When orthorhombic GaB2N2As (#42) is calculated with r2SCAN+rVV10, the ρ_calc is 4.376 g cm⁻³, the average nearest-neighbor distance is 1.623 Å, the unit cell dimension a is 6.227 Å, the b lattice parameter is 9.441 Å, the unit-cell parameter c is 5.016 Å and the Ga-site bond length averaged over the 2 nearest neighbours is 1.935 Å.
We ran TASK on tetragonal V2Se (#129) (uniaxially strained by +2.4% along [001]) and found that its average DOS within approximately ±0.2 eV of the Fermi level is 0.721 states/eV per atom.
When tetragonal Mo4CrMn3 (#123) is calculated with AM05, the average DOS within approximately ±0.2 eV of the Fermi level is 1.297 states/eV per atom, the spin polarisation near the Fermi level is 46.80 % and the maximum atom-resolved spin moment is 1.702 Bohr magnetons.
We ran r2SCAN+D3(BJ) on orthorhombic NbW3S4Se4 (#44) (under uniaxial strain of +3% in the [001] direction, other dimensions fixed) and found that its average nearest-neighbor distance is 2.466 Å, its d_min(Nb–first shell) is 2.467 Å and its longest Nb bond length in the first coordination shell is 2.569 Å.